Simulation summary

r2SCAN+DMFT at 600 K with a fixed double counting, paramagnetic predicts that CoPd$_{2}$Te$_{2}$ [Ibam, No. 72] (double counting: fixed, bands: r2scan, kelvin: 600) has a paramagnet's gap by DMFT of 0.0 eV, a mass enhancement by DMFT of 1.21, an electronic heat capacity coefficient γ by DMFT, per formula unit of 5.3 mJ/(mol K²), a paramagnet's largest lasting local moment along one axis by DMFT of 0.13 μB and a largest instantaneous local moment along one axis by DMFT of 1.41 μB. PBEsol+DMFT at 600 K with a fixed double counting, paramagnetic predicts that φ-Mn$_{3}$Al$_{10}$ (double counting: fixed, bands: pbesol, kelvin: 600) has a paramagnet's gap by DMFT of 0.0 eV, a mass enhancement by DMFT of 2.22, an electronic heat capacity coefficient γ by DMFT, per formula unit of 72.5 mJ/(mol K²), a paramagnet's largest lasting local moment along one axis by DMFT of 1.07 μB and a largest instantaneous local moment along one axis by DMFT of 2.18 μB. PBEsol+DMFT at 600 K with a fixed double counting, paramagnetic gives V9Cr3Ni4 [P42/mmc] a paramagnet's gap by DMFT of 0.0 eV, a mass enhancement by DMFT of 1.50, an electronic heat capacity coefficient γ by DMFT, per formula unit of 116.8 mJ/(mol K²), a largest instantaneous local moment along one axis by DMFT of 2.20 μB and a paramagnet's largest lasting local moment along one axis by DMFT of 0.84 μB. r2SCAN+DMFT at 600 K, paramagnetic gives BaMoO3 [P63/mmc] (double counting: following, bands: r2scan, kelvin: 600) a paramagnet's gap by DMFT of 0.0 eV, a paramagnet's largest lasting local moment along one axis by DMFT of 0.47 μB and a largest instantaneous local moment along one axis by DMFT of 1.67 μB. r2SCAN+DMFT at 600 K with a fixed double counting, paramagnetic gives CoNi$_{4}$GeTe$_{2}$ [R$\bar{3}$m, No. 166] (double counting: fixed, kelvin: 600) a paramagnet's gap by DMFT of 0.0 eV. PBEsol+DMFT at 600 K with a fixed double counting, paramagnetic predicts that TiMnGe [P$\bar{6}$2m, No. 189] (double counting: fixed, bands: pbesol, kelvin: 600) has a paramagnet's gap by DMFT of 0.0 eV, a lasting local moment by DMFT of 2.12 μB and an instantaneous local moment by DMFT of 2.78 μB. PBEsol+DMFT at 600 K with a fixed double counting, paramagnetic predicts that TiMn [Pm$\bar{3}$m, No. 221] (double counting: fixed, bands: pbesol, kelvin: 600) has a paramagnet's gap by DMFT of 0.0 eV, a mass enhancement by DMFT of 1.55, an electronic heat capacity coefficient γ by DMFT, per formula unit of 10.9 mJ/(mol K²), a lasting local moment by DMFT of 0.64 μB and an instantaneous local moment by DMFT of 2.07 μB. PBEsol+DMFT at 600 K with a fixed double counting, paramagnetic gives Ni$_{23}$P$_{6}$ [Fm$\bar{3}$m, No. 225] (double counting: fixed, bands: pbesol, kelvin: 600) a paramagnet's gap by DMFT of 0.0 eV, a mass enhancement by DMFT of 1.77, an electronic heat capacity coefficient γ by DMFT, per formula unit of 102.5 mJ/(mol K²), a paramagnet's largest lasting local moment along one axis by DMFT of 0.63 μB and a largest instantaneous local moment along one axis by DMFT of 1.06 μB. r2SCAN+DMFT at 600 K with J = 0.62 eV, paramagnetic gives Ba2MoTcO6 [Fm-3m] (j: 0.62, double counting: following, bands: r2scan, kelvin: 600) a paramagnet's gap by DMFT of 0.0 eV and a largest instantaneous local moment along one axis by DMFT of 2.46 μB. PBEsol+DMFT at 600 K, paramagnetic predicts that MnTh$_{2}$N$_{3}$ [Immm, No. 71] (double counting: following, bands: pbesol, kelvin: 600) has a paramagnet's gap by DMFT of 0.0 eV, a lasting local moment by DMFT of 2.73 μB and an instantaneous local moment by DMFT of 3.09 μB. r2SCAN+DMFT at 600 K with a fixed double counting, paramagnetic predicts that ordered Hf$_{0.25}$Zr$_{0.25}$Ti$_{0.5}$Mn$_{2}$ [R3m, No. 160] (double counting: fixed, bands: r2scan, kelvin: 600) has a paramagnet's gap by DMFT of 0.0 eV, a paramagnet's largest lasting local moment along one axis by DMFT of 1.00 μB and a largest instantaneous local moment along one axis by DMFT of 2.31 μB. PBEsol+DMFT at 600 K, paramagnetic gives NbV$_{2}$O$_{3}$ [P4/mmm, No. 123] (double counting: following, bands: pbesol, kelvin: 600) a paramagnet's gap by DMFT of 0.0 eV, a mass enhancement by DMFT of 2.43, an electronic heat capacity coefficient γ by DMFT, per formula unit of 24.7 mJ/(mol K²), a lasting local moment by DMFT of 1.01 μB and an instantaneous local moment by DMFT of 1.99 μB.